First-principles data

Compound & Space group & Functional & Formation energy from the elements [eV/atom] \\
\hline
CsLiTeBr6 & P312 & PBEsol+D3 & -1.3 \\
ordered SnS0.2Se0.8 & #12 & LDA & -0.4 \\